O5 Sc2 Si1 (space group Cmc2_1, #36) / GGA-PBE / mean electron mass 1.17 electron masses
Sn3GeO8 (space group C2/m) / r²SCAN / mean electron mass 0.21 electron masses
Al2 In1 N6 Sc3 (space group P3m1, #156) / GGA-PBE / mean electron mass 0.30 electron masses
MoW3Te8, sheet / LAK / mean electron mass 0.34 electron masses
La1 O3 Sc1 (space group C2/m, #12), at 3 GPa / DFT-LDA (remark: doubtful) / mean electron mass 2.56 electron masses
β-Si3N4, +1.5% strain applied along the [0001] axis / PBE+D3 / mean electron mass 0.50 electron masses [observed: Si3N4 (amorphous): electron mass = 0.5 m_e (film, approximate value)]
YAl2GaN4 (space group Cmmm), +4.5% biaxial strain in the (010) plane, other dimensions held / GGA-PBE / mean electron mass 0.15 electron masses
Pb2ZrSnO6 (space group Pmm2), +3.6% biaxial strain in the (010) plane / GGA-PBEsol / mean electron mass 0.56 electron masses